Computed values

- trigonal RbKOsCl6 (P312, no. 149): r2SCAN+rVV10 density of states effective mass for electrons 11 mₑ, effective density of states for electrons at T = 300 K 9.3e+20 per cm³, energy offset of the next same-spin conduction band 0.00 eV, effective mass (holes) 27 mₑ, valence-band density-of-states effective mass 13 mₑ, effective density of states for holes at T = 300 K 1.1e+21 per cm³
- orthorhombic Nd3NS3 (Pnma, no. 62): r²SCAN density of states effective mass for electrons 0.61 mₑ, effective density of states for electrons at T = 300 K 1.2e+19 per cm³, energy separation to the next conduction band 0.31 eV, effective mass (holes) 1.6 mₑ, valence-band density-of-states effective mass 1.5 mₑ, effective density of states for holes at T = 300 K 4.5e+19 per cm³
- LaYH2I4 (P-6m2): r2SCAN+rVV10 density of states effective mass for electrons 2.7 mₑ, effective density of states for electrons at T = 300 K 1.1e+20 per cm³, energy separation to the next conduction band 0.39 eV, effective mass (holes) 2.3 mₑ, valence-band density-of-states effective mass 5.0 mₑ, effective density of states for holes at T = 300 K 2.8e+20 per cm³
- K5NaF6 (C2/m): r²SCAN density of states effective mass for electrons 0.55 mₑ, effective density of states for electrons at T = 300 K 1e+19 per cm³, energy separation to the next conduction band 2.61 eV, effective mass (holes) 8.8 mₑ, valence-band density-of-states effective mass 22 mₑ, effective density of states for holes at T = 300 K 2.5e+21 per cm³
- monoclinic Fr3IrF6 (C2/m, no. 12): r²SCAN density of states effective mass for electrons 0.39 mₑ, effective density of states for electrons at T = 300 K 6.1e+18 per cm³, energy separation to the next conduction band 0.16 eV, valence-band density-of-states effective mass 33 mₑ, effective density of states for holes at T = 300 K 4.7e+21 per cm³, ΔE(VB1–VB2) 0.00 eV
- monoclinic K2CaMgBr6 (P21/c, no. 14): r2SCAN+rVV10 density of states effective mass for electrons 0.34 mₑ, effective density of states for electrons at T = 300 K 5.1e+18 per cm³, energy separation to the next conduction band 0.29 eV, effective mass (holes) 8.3 mₑ, valence-band density-of-states effective mass 16 mₑ, effective density of states for holes at T = 300 K 1.6e+21 per cm³
- C8H12CdN8O4 (P21/c): r2SCAN+rVV10 density of states effective mass for electrons 4.3 mₑ, effective density of states for electrons at T = 300 K 2.2e+20 per cm³, energy separation to the next conduction band 0.00 eV, effective mass (holes) 4.6 mₑ, valence-band density-of-states effective mass 9.5 mₑ, effective density of states for holes at T = 300 K 7.3e+20 per cm³
- Na2SrPuS4 (P2/m): r²SCAN density of states effective mass for electrons 2.9 mₑ, effective density of states for electrons at T = 300 K 1.2e+20 per cm³, energy offset of the next same-spin conduction band 0.06 eV, spin splitting between the conduction band edges 1.31 eV, effective mass (holes) 1.7 mₑ, valence-band density-of-states effective mass 3.3 mₑ
- tetragonal KLi2AsO4 (I-42m, no. 121): r²SCAN density of states effective mass for electrons 0.55 mₑ, effective density of states for electrons at T = 300 K 1e+19 per cm³, energy separation to the next conduction band 3.37 eV, effective mass (holes) 5.0 mₑ, valence-band density-of-states effective mass 13 mₑ, effective density of states for holes at T = 300 K 1.2e+21 per cm³
- monoclinic BaGaSb3 (Cc, no. 9): r2SCAN+rVV10 density of states effective mass for electrons 0.63 mₑ, effective density of states for electrons at T = 300 K 1.3e+19 per cm³, energy separation to the next conduction band 0.11 eV, effective mass (holes) 0.54 mₑ, valence-band density-of-states effective mass 0.98 mₑ, effective density of states for holes at T = 300 K 2.4e+19 per cm³
- monoclinic CsRbKH3 (P21/m, no. 11): r2SCAN+rVV10 density of states effective mass for electrons 0.59 mₑ, effective density of states for electrons at T = 300 K 1.1e+19 per cm³, energy separation to the next conduction band 0.08 eV, effective mass (holes) 1.7 mₑ, valence-band density-of-states effective mass 2.3 mₑ, effective density of states for holes at T = 300 K 8.8e+19 per cm³
- Ca3PbPo4 (Pmmm): r2SCAN+rVV10 density of states effective mass for electrons 0.61 mₑ, effective density of states for electrons at T = 300 K 1.2e+19 per cm³, energy separation to the next conduction band 0.58 eV, effective mass (holes) 0.17 mₑ, valence-band density-of-states effective mass 0.63 mₑ, effective density of states for holes at T = 300 K 1.2e+19 per cm³
- cubic Mg3CdSe4 (P-43m, no. 215): r2SCAN+rVV10 density of states effective mass for electrons 0.20 mₑ, effective density of states for electrons at T = 300 K 2.2e+18 per cm³, energy separation to the next conduction band 1.07 eV, effective mass (holes) 1.2 mₑ, valence-band density-of-states effective mass 4.2 mₑ, effective density of states for holes at T = 300 K 2.1e+20 per cm³
- trigonal TlBaPuCl6 (P-31c, no. 163): r2SCAN+rVV10 density of states effective mass for electrons 15 mₑ, effective density of states for electrons at T = 300 K 1.5e+21 per cm³, energy offset of the next same-spin conduction band 0.00 eV, spin splitting between the conduction band edges 1.61 eV, valence-band density-of-states effective mass 24 mₑ, effective density of states for holes at T = 300 K 2.9e+21 per cm³
- C12H30Cl3CoN6 (R-3): r2SCAN+rVV10 density of states effective mass for electrons 24 mₑ, effective density of states for electrons at T = 300 K 2.9e+21 per cm³, energy separation to the next conduction band 0.00 eV, valence-band density-of-states effective mass 31 mₑ, effective density of states for holes at T = 300 K 4.4e+21 per cm³, ΔE(VB1–VB2) 0.00 eV
- trigonal KSrInCl6 (P-31c, no. 163): r2SCAN+rVV10 density of states effective mass for electrons 0.94 mₑ, effective density of states for electrons at T = 300 K 2.3e+19 per cm³, energy separation to the next conduction band 0.14 eV, effective mass (holes) 8.2 mₑ, valence-band density-of-states effective mass 23 mₑ, effective density of states for holes at T = 300 K 2.7e+21 per cm³
- tetragonal Li2TlTaS4 (I-42m, no. 121): r²SCAN density of states effective mass for electrons 3.0 mₑ, effective density of states for electrons at T = 300 K 1.3e+20 per cm³, energy separation to the next conduction band 0.29 eV, effective mass (holes) 0.70 mₑ, valence-band density-of-states effective mass 2.7 mₑ, effective density of states for holes at T = 300 K 1.1e+20 per cm³
- AsOF3 (P1): r2SCAN+rVV10 density of states effective mass for electrons 0.75 mₑ, effective density of states for electrons at T = 300 K 1.6e+19 per cm³, energy separation to the next conduction band 2.36 eV, effective mass (holes) 3.9 mₑ, valence-band density-of-states effective mass 4.9 mₑ, effective density of states for holes at T = 300 K 2.8e+20 per cm³
- rhombohedral SrPo(BO3)2 (R-3, no. 148): r²SCAN density of states effective mass for electrons 2.5 mₑ, effective density of states for electrons at T = 300 K 9.7e+19 per cm³, energy separation to the next conduction band 0.80 eV, effective mass (holes) 3.3 mₑ, valence-band density-of-states effective mass 12 mₑ, effective density of states for holes at T = 300 K 1.1e+21 per cm³
- tetragonal Sr8P5Br (I-4, no. 82): r2SCAN+rVV10 density of states effective mass for electrons 0.91 mₑ, effective density of states for electrons at T = 300 K 2.2e+19 per cm³, energy separation to the next conduction band 0.10 eV, effective mass (holes) 1.0 mₑ, valence-band density-of-states effective mass 1.7 mₑ, effective density of states for holes at T = 300 K 5.4e+19 per cm³
- CaZn2F6 (C2/m): r²SCAN density of states effective mass for electrons 0.56 mₑ, effective density of states for electrons at T = 300 K 1e+19 per cm³, energy separation to the next conduction band 3.29 eV, effective mass (holes) 4.2 mₑ, valence-band density-of-states effective mass 9.2 mₑ, effective density of states for holes at T = 300 K 7e+20 per cm³
- ZnGaVO4 (C2/m): r2SCAN+U density of states effective mass for electrons 3.8 mₑ, effective density of states for electrons at T = 300 K 1.9e+20 per cm³, energy offset of the next same-spin conduction band 0.71 eV, effective mass (holes) 11 mₑ, valence-band density-of-states effective mass 16 mₑ, effective density of states for holes at T = 300 K 1.6e+21 per cm³
- K4P2O7 (P63/mmc): r²SCAN density of states effective mass for electrons 0.63 mₑ, effective density of states for electrons at T = 300 K 1.2e+19 per cm³, energy separation to the next conduction band 0.37 eV, effective mass (holes) 3.6 mₑ, valence-band density-of-states effective mass 5.3 mₑ, effective density of states for holes at T = 300 K 3.1e+20 per cm³
- orthorhombic calcium peroxide (CaO2) (Pna21, no. 33): r²SCAN density of states effective mass for electrons 8.3 mₑ, effective density of states for electrons at T = 300 K 6e+20 per cm³, energy separation to the next conduction band 0.00 eV, effective mass (holes) 5.0 mₑ, valence-band density-of-states effective mass 12 mₑ, effective density of states for holes at T = 300 K 9.8e+20 per cm³
- tetragonal AgCd2InS4 (I-42m, no. 121): r2SCAN+rVV10 density of states effective mass for electrons 0.15 mₑ, effective density of states for electrons at T = 300 K 1.4e+18 per cm³, energy separation to the next conduction band 2.16 eV, effective mass (holes) 0.88 mₑ, valence-band density-of-states effective mass 0.97 mₑ, effective density of states for holes at T = 300 K 2.4e+19 per cm³
- LaAuTeS (Pbcm): r2SCAN+rVV10 density of states effective mass for electrons 0.71 mₑ, effective density of states for electrons at T = 300 K 1.5e+19 per cm³, energy separation to the next conduction band 0.68 eV, effective mass (holes) 0.74 mₑ, valence-band density-of-states effective mass 0.89 mₑ, effective density of states for holes at T = 300 K 2.1e+19 per cm³
- triclinic CdMn2(P2O7)2 (P-1, no. 2): r2SCAN+U density of states effective mass for electrons 8.8 mₑ, effective density of states for electrons at T = 300 K 6.5e+20 per cm³, energy offset of the next same-spin conduction band 0.51 eV, effective mass (holes) 6.8 mₑ, valence-band density-of-states effective mass 6.6 mₑ, effective density of states for holes at T = 300 K 4.2e+20 per cm³
- monoclinic MgBe2S3 (Cc, no. 9): r²SCAN density of states effective mass for electrons 0.41 mₑ, effective density of states for electrons at T = 300 K 6.7e+18 per cm³, energy separation to the next conduction band 1.83 eV, effective mass (holes) 0.95 mₑ, valence-band density-of-states effective mass 1.6 mₑ, effective density of states for holes at T = 300 K 5.2e+19 per cm³
- orthorhombic Cs3Au2Br (Immm, no. 71): r²SCAN density of states effective mass for electrons 0.89 mₑ, effective density of states for electrons at T = 300 K 2.1e+19 per cm³, energy separation to the next conduction band 0.44 eV, effective mass (holes) 1.3 mₑ, valence-band density-of-states effective mass 2.6 mₑ, effective density of states for holes at T = 300 K 1e+20 per cm³
- monoclinic NaLi5F6 (C2/m, no. 12): r²SCAN density of states effective mass for electrons 0.80 mₑ, effective density of states for electrons at T = 300 K 1.8e+19 per cm³, energy separation to the next conduction band 2.33 eV, effective mass (holes) 4.6 mₑ, valence-band density-of-states effective mass 14 mₑ, effective density of states for holes at T = 300 K 1.4e+21 per cm³
- monoclinic KAcPdO3 (C2/m, no. 12): r²SCAN density of states effective mass for electrons 1.7 mₑ, effective density of states for electrons at T = 300 K 5.8e+19 per cm³, energy separation to the next conduction band 0.10 eV, effective mass (holes) 3.4 mₑ, valence-band density-of-states effective mass 6.6 mₑ, effective density of states for holes at T = 300 K 4.2e+20 per cm³
- rhombohedral CaEuNBr (R3m, no. 160): r²SCAN density of states effective mass for electrons 1.2 mₑ, effective density of states for electrons at T = 300 K 3.1e+19 per cm³, energy offset of the next same-spin conduction band 1.72 eV, spin splitting between the conduction band edges 0.31 eV, valence-band density-of-states effective mass 42 mₑ, effective density of states for holes at T = 300 K 6.8e+21 per cm³